DFT results

At the r2SCAN+rVV10 level, S substituting for Te (site 1 of 3) in ZrTe3 (space group P21/m) (1 in 24) shows a density of electronic states g(E) within roughly 0.4 eV on either side of the Fermi level of 0.241 states/eV per atom. At the DFT (PBEsol) level, LaPdGa (space group P-6m2) shows a density of electronic states g(E) within roughly 0.4 eV on either side of the Fermi level of 0.763 states/eV per atom. According to r2SCAN+SOC, C replacing N (C_N) (next to 1 In and 3 Zn) in In2Zn3Ge3N8 (space group No. 35) (substituted fraction x = 1/16) has a density of electronic states g(E) within roughly 0.4 eV on either side of the Fermi level of 0.092 states/eV per atom. According to HSE06 hybrid DFT, Si replacing Ga (Si_Ga) (site 2 of 2) in SnGa3Ag12 (space group No. 123) (substituted fraction x = 1/6) (remark: doubtful: the k-mesh, or the interpolation on it, may be too coarse) has a density of electronic states g(E) within roughly 0.4 eV on either side of the Fermi level of 0.297 states/eV per atom. At the HSE06 hybrid DFT level, Fe11BrO16 (space group Pmm2) shows a density of electronic states g(E) within roughly 0.4 eV on either side of the Fermi level of 0.137 states/eV per atom, a spin polarization P close to the Fermi level of -99.99 % and a largest local spin magnetic moment μ_spin of 4.130 μ_B. At the SOGGA level, K replacing Sr (K_Sr) in ZnCa2SrN (space group No. 47) (substituted fraction x = 1/6) shows a density of electronic states g(E) within roughly 0.4 eV on either side of the Fermi level of 0.695 states/eV per atom. At the DFT (PBEsol) level, Hf replacing W (Hf_W) (site 2 of 7) in W11NbTa4 (space group No. 115) (x_Hf = 4.55%) shows a density of electronic states g(E) within roughly 0.4 eV on either side of the Fermi level of 0.529 states/eV per atom. According to r2SCAN meta-GGA, a neutral Mg vacancy defect (Vac_Mg) in Zn2TiMg (space group No. 123) (supercell of 32 atoms) has a density of electronic states g(E) within roughly 0.4 eV on either side of the Fermi level of 0.540 states/eV per atom. At the HSE12 level, Br replacing Te (Br_Te) in VZr6Te2 (space group No. 189) (x_Br = 25%) shows a density of electronic states g(E) within roughly 0.4 eV on either side of the Fermi level of 0.554 states/eV per atom. At the DFT (PBEsol) level, Pd substituting for Ni (4-fold site) in Ca2Ni3ZnSi4 (space group C222) (1 in 9) shows a density of electronic states g(E) within roughly 0.4 eV on either side of the Fermi level of 0.427 states/eV per atom. At the DFT (PBEsol) level, a neutral Sc vacancy defect (Vac_Sc) (site 1 of 2) in In3Sc4Mg (space group No. 51) (supercell of 32 atoms) shows a density of electronic states g(E) within roughly 0.4 eV on either side of the Fermi level of 0.841 states/eV per atom. According to DFT (PBEsol), a neutral In vacancy defect (Vac_In) in In2Hf6N (space group No. 225) (supercell of 36 atoms) has a density of electronic states g(E) within roughly 0.4 eV on either side of the Fermi level of 0.859 states/eV per atom.